Simulation summary

Crystal, Symmetry, System, Method, Remark, Result
AuAl7W12O48 (gold aluminum tungsten oxide), P1, -, HSE06, -, theoretical least direct gap 3.04 eV; theoretical band gap with spin-orbit coupling 3.06 eV
V-Mn-Fe compound V4Mn3Fe, Im-3m, -, r2SCAN, -, largest atomic moment 2.81 μB; magnetisation 0.15 T; size of the spin polarisation at Fermi level 7 %
ScNiB3 (scandium nickel boride), Cmcm, (010)-oriented surface, r2SCAN, "on (010), S next to B and Ni, H to B", energy of H2S's fragments side by side in r2SCAN -2.08 eV
TiGe2O6 (311), Pbcn, -, r2SCAN, -, ionization potential 7.32 eV
MoW3Sn4Ti6O32 (010), P1, -, r²SCAN+rVV10, a learned potential puts a cut that couldn't be used 0.32 J/m² lower, semilocal electron affinity 5.45 eV; semilocal ionisation energy 7.90 eV
cobalt(II) telluride (10-11), P63/mmc, slab: large, r2SCAN, -, adsorption energy of H by r2SCAN 0.11 eV; adsorption energy of S by r2SCAN 0.54 eV; adsorption energy of H less that of S by r2SCAN -0.43 eV
Ca2ZnSn2O7 (calcium zinc tin oxide), Cmc21, -, r²SCAN+rVV10, -, bulk modulus 146 GPa
Ag3Zn8AuSc4O16, P-3m1, -, r2SCAN, -, volume 12.8 Å³ per atom
Pt2SeS, P-4, -, HSE06, -, net magnetic moment 0.00 μB per atom
CsPaAs2 (cesium protactinium arsenide), P63/mmc, -, r2SCAN, -, net magnetic moment 0.00 μB per atom
Li6ZnGeSi2Te2Se8, P21, -, r²SCAN+rVV10, -, net magnetic moment 0.00 μB per atom
indium monoxide, I4/mmm, -, DD-r²SCANH with spin-orbit coupling, -, theoretical band gap 2.14 eV